When RaPbTeO6 (P312) is calculated with GAM (remark: doubtful: it includes the strain energy of another functional's geometry), the formation enthalpy is -1.31 eV atom⁻¹.

When orthorhombic Y3Pd3Zn2Cd (Amm2, orthorhombic) is calculated with PET-MAD-S 1.6 (machine-learned potential), the formation enthalpy is -0.77 eV atom⁻¹.

When tetragonal Tl4CdHgSi2Te8 (P-42m, tetragonal) is calculated with DFT (PBEsol), the formation enthalpy is -0.21 eV atom⁻¹.

When Fe3CoNi (R3m) is calculated with DFT (PBEsol) (remark: not the ground state), the formation enthalpy is 0.07 eV atom⁻¹.

When monoclinic Bi5SbSe3Te6 (Cm, monoclinic) is calculated with SCAN+rVV10 (remark: doubtful: it includes the strain energy of another functional's geometry), the formation enthalpy is -0.19 eV atom⁻¹.

When Sr2In3GaS8 (P222) is calculated with DFT (PBEsol), the formation enthalpy is -1.06 eV atom⁻¹.

We ran hybrid DFT (HSE06) on monoclinic Zr8CN2 (C2/m, monoclinic) (remark: doubtful: it includes the strain energy of another functional's geometry) and found that its formation enthalpy is -0.87 eV atom⁻¹.

When monoclinic Po6Bi5AsSe3 (Cm, monoclinic) is calculated with rev-vdW-DF2, the formation enthalpy is -0.19 eV atom⁻¹.

We ran rVV10 on orthorhombic SnGeS2Se2 (P222, orthorhombic) and found that its formation enthalpy is -0.27 eV atom⁻¹.

When monoclinic Zr2MoN3 (C2/m, monoclinic) is calculated with BEEF-vdW (remark: doubtful: it includes the strain energy of another functional's geometry), the formation enthalpy is -1.17 eV atom⁻¹.

We ran GAM on monoclinic Ba8AuIn2 (C2/m, monoclinic) (remark: doubtful: it includes the strain energy of another functional's geometry) and found that its formation enthalpy is -0.10 eV atom⁻¹.

We ran r2SCAN+SOC on orthorhombic Ti3Rh6Sn2Ge (Immm, orthorhombic) and found that its formation enthalpy is -0.80 eV atom⁻¹.